Relaxed structures from a DFT study of the aqueous cleavage of the Si-P bond of SiH2(OH)-PH2 (a cluster model of phosphorus-doped silicon) by HF with H3O⁺; 3 further explicit waters, its parts already together

They can include metastable forms and fragments. Learned potentials proposed many of the starting structures.

The reactants' complex (1 F, 15 H, 5 O, 1 P and 1 Si atoms, charge +1, singlet), relaxed in B3LYP-D4 in a continuum of water:
23
pbc="F F F"
O 0.656 1.272 0.502
Si -0.93 1.723 0.784
P -2.257 -0.101 0.576
F 1.081 -2.42 -0.991
O -0.666 0.558 -3.309
O 1.245 0.029 -1.7
O 0.272 -2.325 1.23
O 1.78 -0.361 2.335
H 1.103 0.724 1.203
H -1.065 2.236 2.168
H -1.218 2.781 -0.208
H -2.504 0.037 -0.815
H -3.445 0.549 1.004
H 0.833 -1.655 1.707
H 2.741 -0.48 2.257
H -1.503 0.635 -2.82
H -0.55 1.417 -3.748
H 1.191 -0.951 -1.464
H 0.479 0.243 -2.359
H 1.053 0.547 -0.844
H -0.623 -1.929 1.2
H 0.706 -2.391 0.025
H 1.621 -0.139 3.268

The products' complex (1 F, 15 H, 5 O, 1 P and 1 Si atoms, charge +1, singlet), relaxed in B3LYP-D4 in a continuum of water:
23
pbc="F F F"
O 1.694 0.065 -0.502
Si 2.461 -1.189 0.217
P -1.77 -1.586 0.946
F 1.53 -1.77 1.414
O -0.722 1.109 2.696
O -1.472 1.9 -1.2
O 0.34 2.06 0.575
O -0.1 -0.163 -2.447
H 1.054 -0.09 -1.257
H 3.681 -0.676 0.86
H 2.666 -2.302 -0.727
H -1.106 -1.69 -0.301
H -1.532 -2.925 1.345
H -1.089 0.259 2.368
H -0.067 0.862 3.37
H -3.073 -1.82 0.435
H -0.061 1.707 1.458
H -1.56 2.676 -1.776
H -1.081 1.191 -1.764
H -0.426 2.078 -0.125
H 0.96 1.344 0.239
H 0.242 -0.025 -3.346
H -0.569 -1.014 -2.478

An intermediate (1 F, 15 H, 5 O, 1 P and 1 Si atoms, charge +1, singlet), relaxed in B3LYP-D4 in a continuum of water:
23
pbc="F F F"
O 0.29 -1.36 0.989
Si -1.864 -1.894 0.711
P -1.765 -0.521 -1.098
F -3.493 -2.315 0.632
O 1.608 1.704 -0.176
O 0.793 1.093 2.228
O 1.985 -0.698 -1.14
O -0.514 2.608 -1.247
H 2.904 -1.008 -1.188
H -1.275 -3.242 0.602
H -1.892 -1.243 2.034
H -2.842 -1.092 -1.822
H -0.743 -1.225 -1.783
H 0.887 -1.279 0.213
H 1.334 1.524 0.783
H 0.038 1.617 2.544
H 1.795 0.801 -0.596
H -1.083 1.806 -1.279
H 1.445 1.111 2.948
H 0.421 -0.525 1.492
H 1.61 -0.85 -2.024
H -0.412 2.887 -2.172
H 0.775 2.1 -0.65

An intermediate (1 F, 15 H, 5 O, 1 P and 1 Si atoms, charge +1, singlet), relaxed in B3LYP-D4 in a continuum of water:
23
pbc="F F F"
O 1.377 1.033 0.386
Si 0.624 2.635 -0.254
P -1.318 1.445 -0.806
F -0.183 3.994 -0.896
O -1.34 -2.105 1.181
O -0.365 -2.2 -1.431
O 0.165 -0.114 2.362
O 1.902 -0.738 -1.408
H 0.942 0.571 1.182
H 1.689 2.655 -1.27
H 0.667 3.155 1.123
H -1.439 0.151 -0.284
H -2.484 2.123 -0.419
H 1.626 0.316 -0.299
H -1.276 -2.962 1.634
H -2.286 -1.885 1.202
H -0.264 -3.131 -1.681
H -0.732 -2.216 -0.516
H -1.446 1.294 -2.197
H -0.374 -0.857 1.995
H 0.753 -0.52 3.019
H 1.108 -1.338 -1.431
H 2.656 -1.308 -1.192

An intermediate (1 F, 15 H, 5 O, 1 P and 1 Si atoms, charge +1, singlet), relaxed in B3LYP-D4 in a continuum of water:
23
pbc="F F F"
O 0.771 -1.636 -1.352
Si 0.734 0.223 -1.331
P 0.608 2.856 -1.221
F 2.341 0.371 -1.822
O 0.005 -2.856 0.793
O -1.137 0.2 -0.753
O -1.611 0.99 1.644
O -0.302 -1.008 2.922
H 0.431 -2.096 -2.14
H 1.03 0.271 0.111
H 0.182 0.337 -2.695
H 1.09 3.581 -2.332
H 1.325 3.499 -0.189
H -0.865 -3.274 0.671
H -0.144 -1.664 2.208
H 0.464 -2.147 -0.522
H 0.603 -3.584 1.033
H -0.649 3.477 -1.06
H -1.817 0.512 -1.373
H -1.359 0.549 0.183
H -1.113 0.313 2.177
H -1.171 1.836 1.824
H 0.583 -0.748 3.222

An intermediate (1 F, 15 H, 5 O, 1 P and 1 Si atoms, charge +1, singlet), relaxed in B3LYP-D4 in a continuum of water:
23
pbc="F F F"
O 1.896 0.409 -1.837
Si 1.61 0.795 -0.276
P -0.348 2.024 -0.214
F 0.924 1.72 2.258
O -1.208 -0.658 -0.964
O 0.476 -1.612 -2.948
O -0.379 -0.002 3.3
O -1.135 -1.81 1.511
H -0.504 -2.546 1.481
H 1.396 -0.376 0.586
H 2.661 1.732 0.144
H -1.328 1.538 0.655
H -0.109 3.348 0.182
H -0.952 2.134 -1.473
H -0.751 -1.095 -1.716
H 0.25 -1.507 -3.886
H -2.113 -0.492 -1.271
H -0.673 -0.681 2.62
H 0.863 -2.499 -2.874
H 0.354 0.986 2.715
H -1.192 0.362 3.686
H 1.407 -0.336 -2.274
H -1.144 -1.437 0.594
